DFT results

| Compound | Symmetry | Theory | Result |
|---|---|---|---|
| AlYSn2 | I4/mmm | DFT-r2SCAN | ρλ perpendicular to the c-axis 13.27 10⁻¹⁶ Ω m²; (ρλ)_c 17.35 10⁻¹⁶ Ω m² |
| AgBa2 | I4/mcm, No. 140 | DFT-PBEsol | ρλ perpendicular to the c-axis 19.52 10⁻¹⁶ Ω m²; (ρλ)_c 20.17 10⁻¹⁶ Ω m²; Poisson's ratio (Voigt–Reuss–Hill average) 0.320; speed of sound (longitudinal, polycrystalline) 2.268 km s⁻¹; polycrystalline shear wave velocity 1.166 km s⁻¹; Debye temperature ΘD from the average sound velocity 113.3 K |
| ordered Ca2Sb0.5As0.5 | P4/mmm, No. 123 | DFT-PBEsol | ρλ perpendicular to the c-axis 26.19 10⁻¹⁶ Ω m²; (ρλ)_c 25.73 10⁻¹⁶ Ω m²; Poisson's ratio (Voigt–Reuss–Hill average) 0.262; speed of sound (longitudinal, polycrystalline) 4.568 km s⁻¹; polycrystalline shear wave velocity 2.595 km s⁻¹; Debye temperature ΘD from the average sound velocity 276.4 K |
| ZnIrMo | P4mm, No. 99 | DFT-PBEsol | ρλ perpendicular to the c-axis 9.273 10⁻¹⁶ Ω m²; (ρλ)_c 27.77 10⁻¹⁶ Ω m²; Poisson's ratio (Voigt–Reuss–Hill average) 0.261; speed of sound (longitudinal, polycrystalline) 5.253 km s⁻¹; polycrystalline shear wave velocity 2.985 km s⁻¹; Debye temperature ΘD from the average sound velocity 408.0 K |
| ZrTaC2 | R3m, No. 160 | DFT-PBEsol | ρλ perpendicular to the c-axis 10.17 10⁻¹⁶ Ω m²; (ρλ)_c 21.14 10⁻¹⁶ Ω m² |
| GaPtBa | P-6m2, No. 187 | DFT-r2SCAN | ρλ perpendicular to the c-axis 14.02 10⁻¹⁶ Ω m²; (ρλ)_c 21.09 10⁻¹⁶ Ω m² |
| ordered TiIn0.5Al0.5 | I-4m2, No. 119 | DFT-r2SCAN | ρλ perpendicular to the c-axis 37.46 10⁻¹⁶ Ω m²; (ρλ)_c 20.13 10⁻¹⁶ Ω m² |
| ScHfN2 | R-3m | GAM | ρλ perpendicular to the c-axis 10.77 10⁻¹⁶ Ω m²; (ρλ)_c 10.41 10⁻¹⁶ Ω m²; relative energy vs. the P4/mmm polymorph -3.83 meV/atom |
| ZrAgCu | I4mm | DFT-r2SCAN | ρλ perpendicular to the c-axis 18.20 10⁻¹⁶ Ω m²; (ρλ)_c 64.02 10⁻¹⁶ Ω m² |
| ZrNbRu2 | P4/mmm | DFT-PBEsol | ρλ perpendicular to the c-axis 9.740 10⁻¹⁶ Ω m²; (ρλ)_c 8.223 10⁻¹⁶ Ω m² |
| PtV | P4/mmm, No. 123 | DFT-PBEsol | ρλ perpendicular to the c-axis 7.761 10⁻¹⁶ Ω m²; (ρλ)_c 9.945 10⁻¹⁶ Ω m² |
| ordered Hf0.2Zr0.8 | I4/m, No. 87 | DFT-PBEsol | ρλ perpendicular to the c-axis 6.719 10⁻¹⁶ Ω m²; (ρλ)_c 6.448 10⁻¹⁶ Ω m²; Poisson's ratio (Voigt–Reuss–Hill average) 0.337; speed of sound (longitudinal, polycrystalline) 4.237 km s⁻¹; polycrystalline shear wave velocity 2.103 km s⁻¹; Debye temperature ΘD from the average sound velocity 250.4 K |